{"compound": "BaSrPd₃P₃", "space_group": "Immm, #71", "method": "DFT (r2SCAN)", "D(E_F) [per eV per atom]": 0.29}
{"compound": "Ni₂Pd₄Cu₃", "space_group": "C2/m, #12", "method": "DFT (r2SCAN)", "saturation magnetic polarisation J_s [T]": 0.23, "DOS spin polarization at E_F [%]": -57}
{"compound": "SrY₂Ir₉", "space_group": "R-3m, #166", "method": "DFT (r2SCAN)", "nearest-neighbour spacing d(Ir–Ir) [Å]": 2.62, "distance between the nearest yttrium and iridium atoms [Å]": 3.05, "distance between the nearest strontium and iridium atoms [Å]": 3.08}
{"compound": "HfZrGe₂", "space_group": "Pmc2₁, #26", "method": "DFT (r2SCAN)", "real permittivity ε′ at 633 nm": 2.0, "optical dielectric constant (imaginary part, 633 nm)": 19}
{"compound": "PaVSiO₆", "space_group": "P312, #149", "method": "DFT (r2SCAN)", "Si 3p orbital occupancy per atom": 0.8, "Si 3p-band center vs. VBM (occupied states) [eV]": -7.07, "O 2p orbital occupancy per atom": 4.8, "O 2p-band center vs. VBM (occupied states) [eV]": -4.83}
{"compound": "Pb6CdTeO10", "space_group": "C2221", "method": "DFT (r2SCAN)", "effective electron mass in the c direction [m₀]": 0.40, "conduction-band effective mass along a [m₀]": 0.42, "m_e* along b [m₀]": 0.42}
{"compound": "UV₂O₆", "space_group": "P-31m, #162", "method": "r²SCAN+U", "⟨q_Bader⟩(U) [e]": 3.04, "⟨q_Bader⟩(V) [e]": 2.02, "⟨q_Bader⟩(O) [e]": -1.18}
{"compound": "Rb₂CaNiBr₆", "space_group": "Fm-3m, #225", "method": "r²SCAN+U+rVV10 shifted to the HSE06 gap", "long-wavelength limit of the optical refractive index n_∞": 1.81, "ion-clamped dielectric constant": 3.26, "RI at 589 nm": 1.85, "Abbe number": 25, "direct-transition absorption onset at α = 1 × 10⁴ cm⁻¹ [eV]": 3.70, "theoretical onset–gap separation (E_onset − E_gap) [eV]": 0.25}